Within r2SCAN on HSE06 geometries, C on N's site next to N on O's site in Si2N2O [Cmc21] (charge +1, spin 1/2, about C1 symmetry, nucleus: Si with 1 O at 1.61 Å, 2 N at 1.72 to 1.73 Å and 1 C at 1.89 Å, 2.93 Å from the atom with the most spin) (remark: the isotropic part lacks core polarization) is found to have a ²⁹Si isotropic hf coupling (A$_{xx}$ + A$_{yy}$ + A$_{zz}$)/3 of -39.3 MHz and a ²⁹Si anisotropic HFCC A$_{aniso}$ (A∥ = A$_{iso}$ + 2A_aniso) of -5.87 MHz.

Within PBEsol on HSE06 geometries, a pair made of a fluorine-on-oxygen substitution and a titanium-on-hafnium substitution (F$_{O}$–Ti$_{Hf}$) in zircon-type hafnium silicate (charge -1, spin 1, about Cs symmetry, nucleus: Si with 4 O at 1.60 to 1.63 Å, 3.51 Å from the atom with the most spin) (remark: the isotropic part lacks core polarization) is found to have a ²⁹Si isotropic hf coupling (A$_{xx}$ + A$_{yy}$ + A$_{zz}$)/3 of -4.24 MHz and a ²⁹Si anisotropic HFCC A$_{aniso}$ (A∥ = A$_{iso}$ + 2A_aniso) of -0.26 MHz.

A pair made of a magnesium-on-hafnium substitution and a silicon-on-hafnium substitution (Mg$_{Hf}$–Si$_{Hf}$) in polar orthorhombic hafnium oxide [#29] (charge -3, spin 1/2, about C1 symmetry, nucleus: Si with 3 O at 1.67 to 1.70 Å, part of the defect and with the most spin) was studied in DD-PBE0 on HSE06 geometries (remark: the electron may be partly the host's own; the isotropic part lacks core polarization), where its ²⁹Si isotropic hf coupling (A$_{xx}$ + A$_{yy}$ + A$_{zz}$)/3 equals -1597 MHz and its ²⁹Si anisotropic HFCC A$_{aniso}$ (A∥ = A$_{iso}$ + 2A_aniso) equals -59.8 MHz.

A pair made of a silicon-on-aluminum substitution and a silicon-on-aluminum substitution (Si$_{Al}$–Si$_{Al}$) in θ-alumina (charge -1, spin 1/2, on the Al site with 4 O at a mean 1.77 Å and the Al site with 6 O at a mean 1.93 Å, about Cs symmetry, nucleus: Si with 3 O at 1.62 to 1.66 Å and 1 Si at 2.23 Å, part of the defect, 2.23 Å from the atom with the most spin) was studied in PBEsol on HSE06 geometries (remark: this charge is never the stable one; the isotropic part lacks core polarization), where its ²⁹Si isotropic hf coupling (A$_{xx}$ + A$_{yy}$ + A$_{zz}$)/3 equals -185 MHz and its ²⁹Si anisotropic HFCC A$_{aniso}$ (A∥ = A$_{iso}$ + 2A_aniso) equals -8.12 MHz.

A pair made of a sulfur-on-carbon substitution and interstitial oxygen (S$_{C}$–O$_{i}$) in 4H-silicon carbide [#186] (4H polytype, charge +1, spin 1/2, on the quasi-cubic site of C, about C1 symmetry, nucleus: Si with 1 O at 1.78 Å and 4 C at 1.90 to 1.95 Å, 1.9 Å from the atom with the most spin) was studied in HSE (remark: this charge is never the stable one; the isotropic part lacks core polarization), where its ²⁹Si isotropic hf coupling (A$_{xx}$ + A$_{yy}$ + A$_{zz}$)/3 equals 18.7 MHz and its ²⁹Si anisotropic HFCC A$_{aniso}$ (A∥ = A$_{iso}$ + 2A_aniso) equals -0.56 MHz.

A pair made of a substitutional zinc dopant and interstitial nickel (Zn$_{Si}$–Ni$_{i}$) in c-silicon (charge -1, spin 1/2, about Cs symmetry, nucleus: Si with 4 Si at 2.33 to 2.45 Å and 1 Ni at 2.34 Å, 2.34 Å from the atom with the most spin, mean of 2 alike) was studied in HSE (remark: the isotropic part lacks core polarization), where its ²⁹Si isotropic hf coupling (A$_{xx}$ + A$_{yy}$ + A$_{zz}$)/3 equals 23.2 MHz and its ²⁹Si anisotropic HFCC A$_{aniso}$ (A∥ = A$_{iso}$ + 2A_aniso) equals 0.87 MHz.

Si on Ga's site next to Si on Ga's site in zinc-blende GaP [F-43m] (charge +1, spin 1/2, about C2v symmetry, nucleus: Si with 4 P at 2.28 to 2.31 Å, part of the defect and with the most spin, mean of 2 alike) was studied in HSE (remark: the isotropic part lacks core polarization), where its ²⁹Si isotropic hf coupling (A$_{xx}$ + A$_{yy}$ + A$_{zz}$)/3 equals -341 MHz and its ²⁹Si anisotropic HFCC A$_{aniso}$ (A∥ = A$_{iso}$ + 2A_aniso) equals -12.6 MHz.

A pair made of a carbon-on-silicon substitution and a sulfur-on-oxygen substitution (C$_{Si}$–S$_{O}$) in quartz (silica) [#154] (charge -1, spin 1/2, about C1 symmetry, nucleus: Si with 4 O at 1.60 to 1.62 Å, 2.71 Å from the atom with the most spin) was studied in PBEsol on HSE06 geometries (remark: a lower, rearranged state exists; the isotropic part lacks core polarization), where its ²⁹Si isotropic hf coupling (A$_{xx}$ + A$_{yy}$ + A$_{zz}$)/3 equals -10.5 MHz and its ²⁹Si anisotropic HFCC A$_{aniso}$ (A∥ = A$_{iso}$ + 2A_aniso) equals -2.10 MHz.

A pair made of a gallium-on-germanium substitution and a silicon-on-germanium substitution (Ga$_{Ge}$–Si$_{Ge}$) in argutite (germanium dioxide) (charge +1, spin 1, about Cs symmetry, nucleus: Si with 6 O at 1.73 to 1.85 Å, part of the defect, 4.62 Å from the atom with the most spin) was studied in PBEsol on HSE06 geometries (remark: not a gapped ground state in this method; the isotropic part lacks core polarization), where its ²⁹Si isotropic hf coupling (A$_{xx}$ + A$_{yy}$ + A$_{zz}$)/3 equals 8.59 MHz and its ²⁹Si anisotropic HFCC A$_{aniso}$ (A∥ = A$_{iso}$ + 2A_aniso) equals -0.13 MHz.

A pair made of a silicon-on-zirconium substitution and a titanium-on-zirconium substitution (Si$_{Zr}$–Ti$_{Zr}$) in monoclinic zirconia [#14] (charge +1, spin 1/2, about C1 symmetry, nucleus: Si with 4 O at 1.64 to 1.68 Å, part of the defect, 2.83 Å from the atom with the most spin) was studied in r2SCAN on HSE06 geometries (remark: a lower, rearranged state exists; the isotropic part lacks core polarization), where its ²⁹Si isotropic hf coupling (A$_{xx}$ + A$_{yy}$ + A$_{zz}$)/3 equals 20.4 MHz and its ²⁹Si anisotropic HFCC A$_{aniso}$ (A∥ = A$_{iso}$ + 2A_aniso) equals 0.66 MHz.

Within PBEsol on HSE06 geometries, a mercury-on-silicon substitution (Hg$_{Si}$) in beta-silicon nitride (charge -1, spin 1/2, about Cs symmetry, nucleus: Si with 4 N at 1.66 to 1.75 Å, 4.17 Å from the atom with the most spin, mean of 2 alike) (remark: the isotropic part lacks core polarization) is found to have a ²⁹Si isotropic hf coupling (A$_{xx}$ + A$_{yy}$ + A$_{zz}$)/3 of 1.86 MHz and a ²⁹Si anisotropic HFCC A$_{aniso}$ (A∥ = A$_{iso}$ + 2A_aniso) of -0.71 MHz.

Within DD-PBE0 on HSE06 geometries, Tc on Si's site in zinc-blende SiGe [F-43m] (an ordered alloy, charge 0, spin 1/2, about D2d symmetry, nucleus: Si with 4 Ge at 2.40 to 2.41 Å, 3.93 Å from the atom with the most spin, mean of 4 alike) (remark: the isotropic part lacks core polarization) is found to have a ²⁹Si isotropic hf coupling (A$_{xx}$ + A$_{yy}$ + A$_{zz}$)/3 of -26.5 MHz and a ²⁹Si anisotropic HFCC A$_{aniso}$ (A∥ = A$_{iso}$ + 2A_aniso) of -2.84 MHz.

A pair made of a substitutional sulfur dopant and a substitutional silicon dopant (S$_{C}$–Si$_{C}$) in cubic diamond (carbon) (charge -1, spin 1/2, about Cs symmetry, nucleus: Si with 3 C at 1.72 to 1.73 Å and 1 S at 1.93 Å, part of the defect, 2.73 Å from the atom with the most spin) was studied in r2SCAN on HSE06 geometries (remark: the isotropic part lacks core polarization), where its ²⁹Si isotropic hf coupling (A$_{xx}$ + A$_{yy}$ + A$_{zz}$)/3 equals -33.4 MHz and its ²⁹Si anisotropic HFCC A$_{aniso}$ (A∥ = A$_{iso}$ + 2A_aniso) equals -1.35 MHz.

Within DD-PBE0 on HSE06 geometries, a pair made of an yttrium-on-zirconium substitution and an yttrium-on-zirconium substitution (Y$_{Zr}$–Y$_{Zr}$) in ZrSiO$_4$ (zirconium silicate) [#141] (charge -1, spin 1/2, about Cs symmetry, nucleus: Si with 4 O at 1.58 to 1.68 Å, 1.68 Å from the atom with the most spin) (remark: the isotropic part lacks core polarization) is found to have a ²⁹Si isotropic hf coupling (A$_{xx}$ + A$_{yy}$ + A$_{zz}$)/3 of 29.3 MHz and a ²⁹Si anisotropic HFCC A$_{aniso}$ (A∥ = A$_{iso}$ + 2A_aniso) of -1.11 MHz.